Q: What does ωB97M(2)//PBE0-D3(BJ) give for the gas-phase reaction Ge(NMe2)(OiPr)3 → Ge(NMe2)(OiPr)2 + OiPr (remark: not checked against measurements)?
A: The bond dissociation enthalpy at 298 K is 393.2 kJ/mol.

Q: What does ωB97M-V without VV10//ωB97X-D3(BJ) give for gaseous Ga(NH3) (name: amminegallium) (remark: not checked against measurements)?
A: The mean static electronic polarizability is 13.4 Å³.

Q: What does DFT-r2SCAN give for a native oxygen interstitial next to a native oxygen interstitial in monoclinic Ga2O3 (charge +2, at a 3-fold site of O, C1 symmetry)?
A: The mean distance from O to 2 O neighbours (for the other of the defect's two O) is 1.424 Å, the mean distance from O to 2 O neighbours (for one of the defect's two O) is 1.424 Å and the net spin moment is 0 μB.

Q: What does DFT-r2SCAN give for polar orthorhombic (Pca21) Hf0.5Zr0.5O2 with Y on 12.5% of the cation sites and Nb on 12.5% of the cation sites (stress-free, one quasi-random Hf12Zr12Y4Nb4O64 cell, uniform polarization reversal through the tetragonal structure) (remark: the same calculation in r2SCAN+rVV10 missed its lab check; real films switch at far lower fields)?
A: The intrinsic coercive field from the path's steepest slope (forward) is 7.3 MV/cm and the intrinsic coercive field from the path's steepest slope (backward) is 9.4 MV/cm.

Task: estimate the DFT-r2SCAN result for an O atom (bonded to 1 In, 1 Ga and 2 Zn; 2.49 Å from the defect) at an O vacancy holding one H (charge -1; as H on metal; the missing O was bonded to 2 In and 2 Zn; nearest metals Zn at 1.6 Å, Zn at 2.2 Å, In at 2.3 Å, In at 2.6 Å and Zn at 3.1 Å) in a-InGaZnO4 (remark: such values missed their lab check; a learned potential made the glass; it may ionize in a larger cell; metals trap two of the electrons, and in HSE06 such forms are almost never as stable as charge +1; includes a lasting rearrangement of the glass).
Answer: quadrupole coupling C_Q of ¹⁷O 1.43 MHz and field-gradient asymmetry η 0.82

Q: What does transition-state theory with Eckart tunneling on r2SCAN-D4//ωB97X-D3(BJ) give for the gas-phase ligand-exchange reaction WOF4 + SiH2Cl2 → WOClF3 + SiH2ClF (remark: not checked against measurements; part of the path wasn't followed, so the barrier may be higher)?
A: The log10 of the rate constant in cm³ molecule⁻¹ s⁻¹ (100 °C, high-pressure limit) is -22.1, the log10 of the rate constant in cm³ molecule⁻¹ s⁻¹ (200 °C, high-pressure limit) is -20.5, the log10 of the rate constant in cm³ molecule⁻¹ s⁻¹ (300 °C, high-pressure limit) is -19.4 and the log10 of the rate constant in cm³ molecule⁻¹ s⁻¹ (400 °C, high-pressure limit) is -18.6.

Q: What does DFT-PBEsol give for polar orthorhombic (Pca21) Hf0.5Zr0.5O2 with Ge on 6.25% of the cation sites ((111) film at +2% biaxial strain, one quasi-random Hf15Zr15Ge2O64 cell, uniform polarization reversal with the polar and spacer layers swapping roles) (remark: the same calculation in r2SCAN+rVV10 missed its lab check; another path to the same state is lower; real films switch at far lower fields)?
A: The intrinsic coercive field from the path's steepest slope (forward) is 9.4 MV/cm and the intrinsic coercive field from the path's steepest slope (backward) is 9.5 MV/cm.

Task: estimate the DFT-HSE06 result for an interstitial nitrogen atom in greenockite (CdS) (remark: a lower state may be missing; this method missed its lab check).
Answer: lowest stable charge -1 e